crystal; space group; case; method; remark; result
Ru5Si3; Pbam; dilute Fe solute; DFT (r2SCAN); -; "Fe solution energy E_sol -0.03 eV; dissolution energy of iron at saturation 0.58 eV; V(cell with one Fe solute) − V(pristine cell) -0.6 Å^3"
Sc₃AgS; Pnma, No. 62; -; DFT (r2SCAN); -; volume 20.9 Å3/atom
ordered Rb₁.₇₅K₀.₂₅NaCeF₆; P1, No. 1; -; r²SCAN+U; -; volume 18.3 Å3/atom
AgCr₇N₁₆; Amm2, No. 38; -; DFT (r2SCAN); -; "largest atomic magnetic moment 2.11 μB; saturation magnetisation μ_0M_s 0.15 T; magnitude of the spin polarisation of the Fermi-level density of states 19 %"
SrNi4Sn2; I4/mcm; -; DFT (LDA); -; volume 16.1 Å3/atom
NaCaRhH₆; F4̄3m, No. 216; -; hybrid DFT (HSE06); -; computed bandgap 4.20 eV
tetradymite-type Sb₂Te₂Se; -; -; HSE06+D3; -; heat of formation -0.19 eV atom⁻¹
AgPF6; Fm-3m; (100) surface; DD-RSH-CAM, as a correction to r²SCAN+rVV10; "about 0.5 eV less on a face of like energy; the crystal distorts in a learned potential"; "DD-RSH-CAM ionization potential 11.92 eV; DD-RSH-CAM electron affinity 1.48 eV"
Tm4AsS3; Pm-3m; -; r²SCAN+rVV10; -; volume 20.5 Å3/atom
lautite (CuAsS); Pnma; (100) surface; DFT (r2SCAN); -; "DFT-r2SCAN adsorption energy of atomic oxygen 1.598 eV; adsorption energy of OOH calculated with the r²SCAN functional 4.18 eV; r2SCAN adsorption energy of O relative to that of OOH -2.58 eV"
CdBeSe₂; Pna2₁, No. 33; -; DFT (r2SCAN); -; r2SCAN-calculated ε_inf 6.08
TaMoSe₂S₂; P6̄m2, No. 187; -; r²SCAN+D4; the magnetic order is undecided; magnetic moment 0.11 Bohr magnetons per atom
SrMg₇Zn₄O₁₂; P3m1, No. 156; (022̄1) facet; DFT (r2SCAN); -; surface energy per unit area 1.04 J/m^2
Ba₂MgSn₆; P3̄m1, No. 164; (202̄1) facet; RPBE; -; ΔE_ads of undissociated NH₃ at the RPBE level -0.49 eV
chalcopyrite CdSnSb₂; -; (213) facet; r²SCAN+rVV10; -; surface energy per unit area 0.61 J/m^2
B19 MoIr; Pmma, No. 51; -; DFT (r2SCAN); -; "root mean square Fermi velocity 6.38 10⁵ m/s; plasma frequency along the a axis 6.63 eV; b-axis plasma energy ħω_p 7.34 eV; c-axis plasma frequency 6.56 eV"